r²SCAN predicts that Mn<sub>Co</sub><sup>0</sup> (next to 3 Ga and 5 Mn) in GaCo<sub>3</sub>Mn<sub>2</sub> (space group P-3m1, trigonal) (calculated in a cell of 36 atoms) has a DOS within ~0.4 eV of E<sub>F</sub> of 0.763 states/eV per atom, a spin polarization near E<sub>F</sub> of 24.09 %, a total spin moment m<sub>s</sub> of the cell of 54.19 μ_B and a largest local magnetic moment (spin contribution) of 3.369 μ_B.

HSE12 gives CaAu6Zn6 (space group P6/mmm) a DOS within ~0.4 eV of E<sub>F</sub> of 0.277 states/eV per atom.

r²SCAN+D3(BJ) predicts that a neutral Mg-on-Ca antisite (site 2 of 3) in Ca5Mg (space group P-6m2) (24-atom cell) has a DOS within ~0.4 eV of E<sub>F</sub> of 1.042 states/eV per atom.

vdW-DF3-opt2 gives V<sub>O</sub><sup>0</sup> in AlY<sub>3</sub>O (space group Pm-3m, cubic) (calculated in a cell of 40 atoms) a DOS within ~0.4 eV of E<sub>F</sub> of 0.614 states/eV per atom.

HSE predicts that Sn<sub>Ga</sub><sup>0</sup> in SnGaZnSb<sub>3</sub> (space group Imm2, orthorhombic) (calculated in a cell of 30 atoms) (remark: doubtful) has a DOS within ~0.4 eV of E<sub>F</sub> of 0.142 states/eV per atom.

HSE gives AlGa<sub>3</sub>N<sub>2</sub>Sb<sub>2</sub> (space group P1, triclinic) a DOS within ~0.4 eV of E<sub>F</sub> of 0.124 states/eV per atom.

HSE predicts that Te<sub>B</sub> in AlB2-type tantalum diboride (space group P6/mmm, hexagonal) (site fraction 1/16) has a DOS within ~0.4 eV of E<sub>F</sub> of 0.291 states/eV per atom.

rVV10 predicts that Bi<sub>S</sub> (site 1 of 2) in tantalum disulfide (TaS<sub>2</sub>) (space group R-3m, rhombohedral) (site fraction 1/16) has a DOS within ~0.4 eV of E<sub>F</sub> of 0.507 states/eV per atom.

optB86b-vdW predicts that Al<sub>4</sub>In<sub>2</sub>N<sub>3</sub>P<sub>3</sub> (space group Cm, monoclinic) has a DOS within ~0.4 eV of E<sub>F</sub> of 0.104 states/eV per atom.

HSE gives V<sub>Ni</sub><sup>0</sup> in GaNiZr<sub>4</sub> (space group I422, tetragonal) (calculated in a cell of 24 atoms) a DOS within ~0.4 eV of E<sub>F</sub> of 0.834 states/eV per atom.

GGA-PBEsol predicts that Al<sub>7</sub>Co<sub>2</sub>Cu<sub>2</sub> (space group C2/m, monoclinic) has a DOS within ~0.4 eV of E<sub>F</sub> of 0.353 states/eV per atom.

r²SCAN predicts that RuSr<sub>2</sub>BaO<sub>5</sub> (space group Imm2, orthorhombic) has a DOS within ~0.4 eV of E<sub>F</sub> of 0.310 states/eV per atom, a spin polarization near E<sub>F</sub> of -34.82 % and a largest local magnetic moment (spin contribution) of 0.529 μ_B.